Calculated properties

crystal	symmetry	method	result
rhombohedral LaAlO₃	R-3c, no. 167	an independent-particle absorption spectrum (r2SCAN, shifted to HSE06's gap)	linear absorption coefficient at a wavelength of 589 nm 0.00 per μm; refractive-index anisotropy at 589 nm 0.012; calculated offset of the absorption edge above Eg 0.50 eV
Hg3ZrTe2Br6	P21/c	r2SCAN+rVV10 with independent particles and HSE06's gap	linear absorption coefficient at a wavelength of 589 nm 0.00 per μm
36H-SiC	P3m1	r2SCAN+rVV10 with independent particles and HSE06's gap	linear absorption coefficient at a wavelength of 589 nm 0.00 per μm